First-principles data

[r2SCAN+rVV10] pristine InP(110) surface, reaction H2 → H* + H* (dissociative adsorption), surface supercell of 1.47 nm²: ZPE contribution to the surface reaction barrier Ea, referenced to the adsorbed reactant = -0.04 eV, ZPE(TS) − ZPE(separated reactants) = 0.02 eV, ZPE shift of the initial-state adsorption energy (before reaction) = 0.06 eV, zero-point energy correction to the reaction energy from the separated reactants to the product = 0.11 eV
[r2SCAN+rVV10] amorphous SiO2 with 4.1 OH per nm², etch step (*O)SiF3 + Cl2(g) → *OCl + SiClF3(g) (Cl2 breaking the last Si-O back bond; once the site has reacted with 1 HF), at the Si that starts bonded to F at 1.56, F at 1.57, F at 1.58 and O at 1.59 Å, whose 1.59 Å bond breaks, 1.45 nm² cell (remark: one patch of a glass that a learned potential made; one site of one small amorphous model; the surface is metastable, as it has a lower form): zero-point contribution to the activation barrier measured from the adsorbed reactant = -0.02 eV, ΔZPE (separated reactants → TS) = -0.01 eV, zero-point energy term in the adsorption energy of the pre-reaction complex = 0.02 eV, vibrational zero-point energy of the separated products relative to that of the separated reactants = -0.02 eV
[r2SCAN+rVV10] hydrogen-passivated Si₀.₅Ge₀.₅(100)-2×1 surface with a single H bonded to every dimer atom, etch step (*Si)SiH3 → *SiH + SiH2(g) (SiH2 leaving; once the site has reacted with 2 H2), Si centre, initial d(Si–H) = 1.48, 1.48, 1.49 Å, d(Si–Si) = 2.35 Å, breaking the bonds initially 1.48 and 2.35 Å long, 1.22 nm² cell (remark: may include the relief of strain in an etched pit; one random arrangement of the alloy): ZPE correction to the reaction energy, separated products = -0.17 eV
[r²SCAN] α-aluminium oxide, native Al interstitial (Alᵢ), charge +3, S6 symmetry, atom: the defect's Al, with 6 O and 2 Al as neighbours: Einstein frequency along the stiffest axis (all other atoms fixed) = 653 cm^-1, ν̃_E (intermediate-stiffness axis, all other atoms fixed) = 492 cm^-1, lowest vibrational wavenumber from the single-atom partial Hessian (all other atoms frozen) = 491 cm^-1
[HSE] Zn₄SeS₃ (P4̄3m), interstitial Ag atom (Agᵢ), alloy with an ordered atomic arrangement (remark: a lower state may be missing; a further charge may be stable; a charge may not be stable; this method missed its lab check): highest stable charge state = 1 e, lowest stable charge state = -1 e
[LAK on r2SCAN geometries] amorphous mixed oxide of indium, gallium and zinc in the atomic proportions 1:4:1, O atom (bonded to 1 In and 2 Ga; 2.40 Å from the defect) at interstitial H (charge -1; as H on metal; nearest metals In at 1.7 Å, Ga at 2.6 Å, In at 2.7 Å, Ga at 2.8 Å and Zn at 2.8 Å) (remark: such values missed their lab check; a learned potential made the glass; usually not the lowest form at this charge): nuclear quadrupole coupling constant C_Q of ¹⁷O = 5.29 MHz
[LAK on r2SCAN geometries] amorphous mixed oxide of indium, gallium and zinc in the atomic proportions 4:2:3, Zn atom (with a share of the trapped electrons; neighbours O at 1.91, 1.98 and 2.33 Å; nearest metal Ga at 2.50 Å; 1.72 Å from the defect) at an O vacancy (charge 0; the missing O was bonded to 1 In, 1 Ga and 2 Zn; nearest metals Ga at 1.5 Å, Zn at 1.7 Å, Zn at 2.1 Å, In at 2.4 Å and Zn at 3.4 Å) (remark: such values missed their lab check; a learned potential made the glass; the sign means little, as η is near 1): ⁶⁷Zn quadrupolar coupling constant C_Q = 29.7 MHz, asymmetry ηQ of the quadrupole coupling tensor = 0.92
[HSE06 ΔSCF] HfO₂/SiO₂/Si(110), O atom (bonded to 2 Si at 1.60 Å with an angle of 153°; 2.3 Å from the defect's centre; 1.9 Å into the amorphous SiO2 from the SiO2/HfO2 interface nearest the channel's lower face) at interstitial H (charge -1; 0.6 Å into the amorphous SiO2 from the SiO2/HfO2 interface nearest the channel's lower face) in a stack (remark: atoms' shifts narrowly missed their lab check; one small model of the interface): O 1s core-level shift relative to the mean binding energy inside the defect-free amorphous SiO₂ on the channel's upper face = -0.62 eV
[r²SCAN] wurtzite AlN (P63mc), Li on Al's site next to Si on Al's site, in its lowest form at each charge (remark: not checked against measurements): acceptor ionization energy (0/1-) = 0.91 eV, d(ET − EV)/dp, 0/-1 level = 0 meV/GPa, pressure derivative of the (0/-1) level depth below the conduction-band minimum = 42 meV/GPa
[LAK on r2SCAN geometries] amorphous Ga-Zn oxide (Ga:Zn = 1:1), O atom (bonded to 1 Ga and 2 Zn; 3.36 Å from the defect) at an O vacancy holding one H (charge +1; as H on metal; the missing O was bonded to 2 Ga and 1 Zn; nearest metals Ga at 1.8 Å, Zn at 2.1 Å, Ga at 2.8 Å, Zn at 2.9 Å and Ga at 3.2 Å) (remark: such values missed their lab check; a learned potential made the glass): nuclear quadrupole coupling constant C_Q of ¹⁷O = 5.05 MHz
[PBEsol on rescaled r2SCAN geometries] dinickel silicide (Pnma), free-standing (010) slab, 0.92 nm thick,, thickness of 5 atomic planes (remark: this method missed its lab check on elements' work functions): work function = 5.02 eV
[HSE06 ΔSCF] amorphous HfO₂ on an amorphous In₃GaZn₂O₈ substrate, O atom (bonded to 2 In at 2.15 to 2.17 Å and 2 Hf at 2.22 to 2.33 Å; 4.5 Å from the defect's centre; 0.8 Å into the amorphous In3GaZn2O8 from the interface) at an O vacancy (charge +2; 0.1 Å into the amorphous HfO2 from the interface) in a stack (remark: atoms' shifts narrowly missed their lab check; one small model of the interface; includes a wider rearrangement of the stack; atoms move off their sites): XPS binding-energy shift of O 1s from the same atom's defect-free value = 0.25 eV